Simulation summary

2H-MoTe2 [No. 194], +6.75% [1-100]/[0001] shear strain
functional: rVV10
strain energy: 5.234 meV/atom
τ: 0.699 GPa